Formula  Symmetry  Case  Theory  Mean atomic volume [Å³/atom]
trigonal Al3P2As  P3m1, trigonal  -0.8% biaxial strain in the (0001) plane  GFN1-xTB (tight binding)  21.2
monoclinic PtTaAs2Br2  Pm, monoclinic  +1% uniaxial strain along [010]  PBE+D3(BJ)  22.4
orthorhombic FeSeS  Pmn21, orthorhombic  +1.2% biaxial strain in the (100) plane  DFT-PBEsol  14.8
HfZrSnS6  P3m1  -  PBE+D3(BJ)  21.9
trigonal AlGa4InN6  P3m1, trigonal  -  GFN1-xTB (tight binding)  13.5
tetragonal RuTiPb2O6  P4/mmm, tetragonal  -  SevenNet-0 (machine-learned potential)  12.6
GaAlO3  R3c  +3% uniaxial strain along [0001]  DFT-PBEsol  9.3
orthorhombic TaPb2ScO6  Pmm2, orthorhombic  -3% uniaxial strain along [100]  DFT-r2SCAN  13.8